First-principles data

crystal & theory & result \\
\hline
Si hop via Si1+–Ge_Si–O at the (111) Si/SiO$_2$ interface (model A, one Si1+ replaced by Ge, entry 16, d_Si–Si = 2.30 Å, θ_Si–O–Si = 135°) & HSE06 (VASP, on relaxed structures, arrangements: 3, test path: True) & activation energy for migration 2.41 eV \\
oxygen on Pd_ML/Au(111) exposed to 1 L O$_2$ at 700 K & kinetic Monte Carlo on the mean of r²SCAN and BEEF-vdW & oxygen coverage 0.01 ML \\